| Formula | Space group | Case | Functional | max. long-lived d moment (PM state) [μB] | Maximum equal-time d-shell moment [μB] |
|---|---|---|---|---|---|
| pyrochlore Lu<sub>2</sub>V<sub>2</sub>O<sub>7</sub> | - | under 9 GPa | PBEsol+DMFT | 0.979 | 1.522 |
| CaZrRhAl | F-43m | - | PBEsol+DMFT | 0.000 | 1.221 |